Calculated properties

According to MACE-MPA-0 (machine-learned potential), PtPdSi2 (Pmc2_1, No. 26) has a VRH shear modulus G of 62.72 GPa and a Young's modulus E in the Hill approximation of 167.1 GPa.